Simulation summary

With HSE, we obtain for LaIn2ScO6 [P1] an average distance between La and its 6 nearest neighbours of 2.394 Å.